Computed values

r2SCAN+U run on Mg14CrVO16 [#47] finished: average volume per atom = 9.5 Å³/atom
r2SCAN run on PaPuZr2N4 [#10] finished: average volume per atom = 13.5 Å³/atom
r2SCAN run on TiNbMo [#156] finished: average volume per atom = 16.7 Å³/atom
r2SCAN+rVV10 run on P3N3Cl3F3 [#36] finished: average volume per atom = 17.9 Å³/atom